the pre-reaction complex of the gas-phase ligand exchange MoH(O)₂Br + AlH₃ → MoH₂(O)₂ + AlH₂Br (2S+1 = 1) was studied in ωB97X-D3(BJ), where its Mo-Br distance (bond that the reaction breaks) equals 2.38 Å, its Mo-Br Mayer bond order (bond that the reaction breaks) equals 1.11, its Al-H distance (bond that the reaction breaks) equals 1.72 Å, its Al-H Mayer bond order (bond that the reaction breaks) equals 0.50, its Mo-H distance (bond that the reaction forms) equals 2.01 Å and its Mo-H Mayer bond order (bond that the reaction forms) equals 0.42.